{"compound": "Ga2Rh4La3Si2", "space_group": "Immm, orthorhombic", "method": "r2SCAN", "remark": "metallic, and in good metals electrons carry most of the heat", "B/G": 2.86, "longitudinal acoustic velocity [km s⁻¹]": 4.65, "transverse acoustic velocity [km s⁻¹]": 2.27, "average acoustic velocity [km s⁻¹]": 2.55, "Debye temp. [K]": 279, "lower limit of lattice thermal conductivity [W/(m K)]": 0.69}
{"compound": "tetragonal La2CoO4", "space_group": "I4/mmm", "method": "r2SCAN+U", "B/G": 2.14, "longitudinal acoustic velocity [km s⁻¹]": 5.99, "transverse acoustic velocity [km s⁻¹]": 3.22, "average acoustic velocity [km s⁻¹]": 3.59, "Debye temp. [K]": 447, "lower limit of lattice thermal conductivity [W/(m K)]": 1.2}
{"compound": "Zn6Mg2Sr", "space_group": "Immm, orthorhombic", "method": "r2SCAN", "remark": "metallic, and in good metals electrons carry most of the heat", "B/G": 2.26, "longitudinal acoustic velocity [km s⁻¹]": 3.68, "transverse acoustic velocity [km s⁻¹]": 1.94, "average acoustic velocity [km s⁻¹]": 2.17, "Debye temp. [K]": 237, "lower limit of lattice thermal conductivity [W/(m K)]": 0.56}
{"compound": "Bi2Ni4Ti3Sb2", "space_group": "I-42m, tetragonal", "method": "r2SCAN", "B/G": 1.89, "longitudinal acoustic velocity [km s⁻¹]": 4.90, "transverse acoustic velocity [km s⁻¹]": 2.73, "average acoustic velocity [km s⁻¹]": 3.04, "Debye temp. [K]": 339, "lower limit of lattice thermal conductivity [W/(m K)]": 0.81}